Calculated properties

| Crystal | Symmetry | Functional | Mean distance from Hf to its 3 nearest neighbours [Å] |
|---|---|---|---|
| Hf2 S4 Te2 V1 | C2/m | r2SCAN+D3(BJ) | 2.449 |